Within r2SCAN, Ir-substituting Ag at the [001] symmetric tilt Σ5 (310) grain boundary in CsCl-type IrAl (areal solute density 1/0.85 nm⁻²) (remark: not checked against measurements) is found to have a minimum segregation energy over all sites, relative to a substitutional site in bulk IrAl (negative if bound) of -0.88 eV.